Calculated properties

crystal & space group & theory & isochoric specific heat at 298 K [J/(g K)] \\
\hline
Cl4 Gd1 Na1 & P-1, No. 2 & r²SCAN+rVV10 & 0.441 \\
TlMoO2(PO4) & Fddd & r2SCAN meta-GGA & 0.368 \\